Q: What does DFT-LDA give for an SnS-type monolayer of PbGeTe2 (Ge and Te above, Pb and Te below) (relaxed from a polar start) (remark: not checked against measurements)?
A: The valence band edge referenced to the upper vacuum level is -4.798 eV and the CB edge position vs. top vacuum level is -3.855 eV.

Q: What does DFT-LDA give for a parallel bilayer of MgBr2 on HfSe2 in AbC BcA stacking (sites lettered from the bottom, anions in capitals, strained to a common lattice) (remark: not checked against measurements)?
A: The valence band edge referenced to the upper vacuum level is -5.559 eV and the CB edge position vs. top vacuum level is -5.170 eV.

Q: What does HSE06 on r2SCAN+rVV10 geometries give for a parallel bilayer of CdI2-type ZnBr2 on GaSe in AbbA BcA stacking (sites lettered from the bottom, anions in capitals, strained to a common lattice) (remark: not checked against measurements)?
A: The vacuum-aligned VBM (upper-side vacuum as zero, at 0.21 of the Γ-to-K path) is -6.236 eV, the layer 1 character of the valence-band maximum (bottom layer = 1) is 96 %, the layer 2 character of the valence-band maximum (bottom layer = 1) is 4 %, the vacuum-aligned CBM at M (top-side vacuum reference) is -3.318 eV, the CBM weight on layer 1 from the bottom is 69 % and the CBM weight on layer 2 from the bottom is 31 %.

Task: estimate the DFT-LDA result for an α-In2Se3-type monolayer of AlGaTe3 (Te-Al-Te-Ga-Te from the bottom) (relaxed from a polar start, fourfold metal below and sixfold above) (remark: not checked against measurements; rough, as the gap is nearly or fully closed; the polar form is unstable; another form is lower than the polar one).
Answer: valence band edge referenced to the upper vacuum level -5.271 eV and CB edge position vs. top vacuum level -5.212 eV

Task: estimate the HSE06 on r2SCAN+rVV10 geometries result for a bilayer of GaSe-type Ga2SSe (S-Ga-Ga-Se from the bottom) on SnS2 in AbC BccB stacking (sites lettered from the bottom, anions in capitals, strained to a common lattice) (remark: not checked against measurements).
Answer: vacuum-aligned VBM (upper-side vacuum as zero, at 0.21 of the Γ-to-K path) -6.381 eV, layer 1 character of the valence-band maximum (bottom layer = 1) 7 %, layer 2 character of the valence-band maximum (bottom layer = 1) 93 %, vacuum-aligned CBM at M (top-side vacuum reference) -4.749 eV, CBM weight on layer 1 from the bottom 98 % and CBM weight on layer 2 from the bottom 2 %

Task: estimate the HSE06 on r2SCAN+rVV10 geometries result for a bilayer of PtSSe (Se-Pt-S from the bottom) on PtSSe (S-Pt-Se from the bottom) in AbC BcA stacking (sites lettered from the bottom, anions in capitals) (remark: not checked against measurements).
Answer: vacuum-aligned VBM (upper-side vacuum as zero, at 0.25 of the Γ-to-K path) -6.692 eV, layer 1 character of the valence-band maximum (bottom layer = 1) 50 %, layer 2 character of the valence-band maximum (bottom layer = 1) 50 %, EC − E_vac,top at 0.80 of the Γ→K path -4.879 eV, CBM weight on layer 1 from the bottom 50 % and CBM weight on layer 2 from the bottom 50 %

Q: What does HSE06 on r2SCAN+rVV10 geometries give for a Janus WSSe homobilayer with atomic sequence Se-W-S-S-W-Se and stacking sequence AbA BcB from bottom to top (under a vertical pressure of 4 GPa, sites lettered from the bottom, anions in capitals) (remark: not checked against measurements)?
A: The Ev(Γ) vs. top-surface vacuum level is -4.705 eV, the layer 1 character of the valence-band maximum (bottom layer = 1) is 46 %, the layer 2 character of the valence-band maximum (bottom layer = 1) is 54 %, the K-point conduction-band minimum (CBM) measured from the upper-surface vacuum level is -3.428 eV, the CBM weight on layer 1 from the bottom is 100 % and the CBM weight on layer 2 from the bottom is 0.00 %.

Task: estimate the rev-vdW-DF2 result for a parallel bilayer of CdI2-type ZnBr2 on SnS2 in AbC BcA stacking (sites lettered from the bottom, anions in capitals, strained to a common lattice) (remark: not checked against measurements).
Answer: valence band edge referenced to the upper vacuum level -6.892 eV and CB edge position vs. top vacuum level -5.423 eV

Q: What does r2SCAN+rVV10 give for a bilayer of GaSe-type GaInSe2 (Se-In-Ga-Se from the bottom) on ZrSe2 in AbC AccA stacking (sites lettered from the bottom, anions in capitals, strained to a common lattice) (remark: not checked against measurements)?
A: The Ev(Γ) vs. top-surface vacuum level is -5.772 eV, the layer 1 character of the valence-band maximum (bottom layer = 1) is 96 %, the layer 2 character of the valence-band maximum (bottom layer = 1) is 4 %, the vacuum-aligned CBM at M (top-side vacuum reference) is -4.821 eV, the CBM weight on layer 1 from the bottom is 99 % and the CBM weight on layer 2 from the bottom is 1 %.

Q: What does GGA-PBEsol give for an NbOI2-type monolayer of NbOClI (Cl above, I below) (relaxed from a polar start) (remark: not checked against measurements)?
A: The valence band edge referenced to the upper vacuum level is -6.038 eV and the CB edge position vs. top vacuum level is -5.330 eV.

Q: What does rev-vdW-DF2 give for SnSSe(Se-Sn-S)/ZrS2 in AbC BcA stacking, SnSSe on top and its atoms listed from the bottom (sites lettered from the bottom, anions in capitals, strained to a common lattice) (remark: not checked against measurements)?
A: The valence band edge referenced to the upper vacuum level is -6.355 eV and the CB edge position vs. top vacuum level is -5.868 eV.

Q: What does optB86b-vdW give for an antiparallel bilayer of GaSe-type AlS on GaS in AbbA BaaB stacking (sites lettered from the bottom, anions in capitals, strained to a common lattice) (remark: not checked against measurements)?
A: The valence band edge referenced to the upper vacuum level is -6.156 eV and the CB edge position vs. top vacuum level is -4.292 eV.

Q: What does HSE06 on r2SCAN+rVV10 geometries give for AcBbA BcCaB-stacked bilayer Ga2Te3 (α-In2Se3 structure) with the tetrahedral sides facing each other (sites lettered from the bottom, anions in capitals) (remark: not checked against measurements; a layer's own planes slip at some shifts, so it may keep its form only by symmetry)?
A: The VBM vs. upper vacuum level (at 0.30 of Γ→M) is -5.552 eV, the layer 1 character of the valence-band maximum (bottom layer = 1) is 2 %, the layer 2 character of the valence-band maximum (bottom layer = 1) is 98 %, the vacuum-aligned CBM at M (top-side vacuum reference) is -4.895 eV, the CBM weight on layer 1 from the bottom is 83 % and the CBM weight on layer 2 from the bottom is 17 %.

Task: estimate the optB86b-vdW result for a bilayer of GaSe-type In2SSe (S-In-In-Se from the bottom) on InSe in AbbA CbbC stacking (sites lettered from the bottom, anions in capitals, strained to a common lattice) (remark: not checked against measurements).
Answer: valence band edge referenced to the upper vacuum level -5.767 eV and CB edge position vs. top vacuum level -4.739 eV

Task: estimate the rev-vdW-DF2 with spin-orbit coupling result for a 4-layer stack of GaSe in AbbA CaaC AbbA BaaB stacking (sites lettered from the bottom, anions in capitals) (remark: not checked against measurements).
Answer: vacuum-aligned VBM (upper-side vacuum as zero, at 0.11 of the Γ-to-K path) -5.414 eV, layer 1 character of the valence-band maximum (bottom layer = 1) 15 %, layer 2 character of the valence-band maximum (bottom layer = 1) 35 %, layer 3 character of the valence-band maximum (bottom layer = 1) 35 %, layer 4 character of the valence-band maximum (bottom layer = 1) 14 % and zone-center conduction-band minimum (CBM) measured from the upper-surface vacuum level -4.404 eV

Task: estimate the r2SCAN+rVV10 result for an antiparallel bilayer of CdI2-type ZnBr2 on ZrSe2 with AbC BaC stacking (sites lettered from the bottom, anions in capitals, strained to a common lattice) (remark: not checked against measurements).
Answer: Ev(Γ) vs. top-surface vacuum level -5.867 eV, layer 1 character of the valence-band maximum (bottom layer = 1) 100 %, layer 2 character of the valence-band maximum (bottom layer = 1) 0.00 %, vacuum-aligned CBM at M (top-side vacuum reference) -5.133 eV, CBM weight on layer 1 from the bottom 99 % and CBM weight on layer 2 from the bottom 1 %

Task: estimate the rev-vdW-DF2 result for a bilayer of BiTeI (I-Bi-Te from the bottom) on BiTeI (Te-Bi-I from the bottom) in AbC AbC stacking (sites lettered from the bottom, anions in capitals) (remark: not checked against measurements).
Answer: valence band edge referenced to the upper vacuum level -5.705 eV and CB edge position vs. top vacuum level -4.288 eV

Task: estimate the rev-vdW-DF2 result for a bilayer of ZrSSe (Se-Zr-S from the bottom) on ZrS2 in AbC AcB stacking (sites lettered from the bottom, anions in capitals, strained to a common lattice) (remark: not checked against measurements).
Answer: valence band edge referenced to the upper vacuum level -5.927 eV and CB edge position vs. top vacuum level -5.373 eV

Task: estimate the GGA-PBEsol result for a single CuInP2S6-type layer of CuInP2Se6 (at +1% biaxial strain, relaxed from a polar start, dipole pointing up) (remark: not checked against measurements).
Answer: valence band edge referenced to the upper vacuum level -5.452 eV and CB edge position vs. top vacuum level -4.491 eV

Task: estimate the r2SCAN+rVV10 result for a parallel bilayer of boron phosphide in Ab Bc stacking (sites lettered from the bottom, anions in capitals) (remark: not checked against measurements).
Answer: vacuum-aligned VBM (upper-side vacuum as zero, at 0.97 of the Γ-to-K path) -5.219 eV, layer 1 character of the valence-band maximum (bottom layer = 1) 90 %, layer 2 character of the valence-band maximum (bottom layer = 1) 10 %, K-point conduction-band minimum (CBM) measured from the upper-surface vacuum level -4.259 eV, CBM weight on layer 1 from the bottom 0.00 % and CBM weight on layer 2 from the bottom 100 %

Q: What does r2SCAN+rVV10 give for a heterobilayer with PtS2 on top of polar CuGaP2Se6 (√3×√3 on 1×1 cells, rotated by 30°, the polar layer strained to fit, the polar layer's dipole towards PtS2, which lies on its side with the Cu) (remark: not checked against measurements; the polarity is only the starting one, as the polar layer doesn't keep both)?
A: The valence band maximum relative to the vacuum above, at K in the supercell's folded zone is -5.410 eV, the layer 1 character of the valence-band maximum (bottom layer = 1) is 99 %, the layer 2 character of the valence-band maximum (bottom layer = 1) is 1 %, the conduction band minimum relative to the vacuum above (at 0.72 of the way from Γ to K in the supercell's folded zone) is -4.632 eV, the CBM weight on layer 1 from the bottom is 5 % and the CBM weight on layer 2 from the bottom is 95 %.

Q: What does optB86b-vdW give for a 6-layer stack of BN in Ab Ca Ab Bc Ab Bc stacking (sites lettered from the bottom, anions in capitals) (remark: not checked against measurements)?
A: The valence band edge referenced to the upper vacuum level is -5.769 eV and the CB edge position vs. top vacuum level is -1.589 eV.

Task: estimate the DFT-LDA result for a bilayer of SnSSe (S-Sn-Se from the bottom) in AbC AbC stacking (sites lettered from the bottom, anions in capitals) (remark: not checked against measurements).
Answer: valence band edge referenced to the upper vacuum level -6.009 eV and CB edge position vs. top vacuum level -5.289 eV

Q: What does r2SCAN+rVV10 give for Ga2SeTe2 quintuple layer of α-In2Se3 type (Te-Ga-Se-Ga-Te from the top) (relaxed from a polar start, fourfold metal below and sixfold above) (remark: not checked against measurements; the polar form has no barrier to reversal; another form is lower than the polar one)?
A: The VBM vs. upper vacuum level (at 0.09 of Γ→M) is -5.668 eV and the vacuum-aligned CBM at M (top-side vacuum reference) is -4.799 eV.